Simulation summary

HfCoCuAl [Pmm2], on the lattice of TiCoCuAl / HSE12 / computed VBM–CBM gap 0.0 eV
NaSrInF6 [P312] / LDA / computed VBM–CBM gap 5.6 eV
Ag2Au3 [No. 12] / r²SCAN / computed VBM–CBM gap 0.0 eV
Br3ClCsCu2Tl [No. 1] / HSE (remark: doubtful: this method may have relaxed the cell to another structure than the given one) / computed VBM–CBM gap 4.1 eV
Sn4GeTe5 [I4], +2.25% shear strain between [100] and [001] / HSE / computed VBM–CBM gap 0.4 eV
AlGaLi2S3Se [No. 1] / DSH / computed VBM–CBM gap 5.1 eV
LaOTiY2 [No. 123] / HSE / computed VBM–CBM gap 0.0 eV
CSiSn [No. 8], using the GeSiC cell parameters / HSE / computed VBM–CBM gap 0.0 eV
N6Ru3Ta2V [No. 187] / HSE / computed VBM–CBM gap 0.0 eV
AlCu2GaSe4 [No. 82], using the Cu2GaAlS4 cell parameters / HSE / computed VBM–CBM gap 2.6 eV [experiment: unstrained CuAl0.5Ga0.5Se2 (alloy): band gap 2.21 eV (single crystal, 10 K, from A exciton series, wavelength-modulated reflectivity)]
D019 Fe3Sn, uniaxially strained by +0.5% along [1-100] / BLYP / computed VBM–CBM gap 0.0 eV
Y2O2BrI [P4mm] / HSE06+D3 / computed VBM–CBM gap 4.5 eV
GaInO8W2 [No. 44], under 3 GPa / HSE12 / computed VBM–CBM gap 0.0 eV
Lu3Zr [No. 221] / HSE / computed VBM–CBM gap 0.0 eV
double perovskite Ba2O6SbY / evGW@r²SCAN / computed VBM–CBM gap 6.8 eV
As2GeSn [No. 122] / GGA-PBEsol / computed VBM–CBM gap 0.0 eV